amorphous InGaZnO4 with 6.9 OH per nm², O atom (in Cl2HOZr; bonded to H and Zr, and to In of the surface) of the adsorbed product of the step O-ZrCl3* + H2O → O-ZrCl2(OH)* + HCl (earlier: ZrCl4 binds at O-H and loses Cl as HCl), coverage 0.86 per nm² by HSE06 ΔSCF on r2SCAN+rVV10 geometries (remark: not checked against measurements; one small patch, and a learned potential made the glass; the surface is metastable, as it has a lower form; the product may have lower forms) → O 1s core-level shift with respect to O bound to 2 H atoms in gaseous H$_2$O -3.68 eV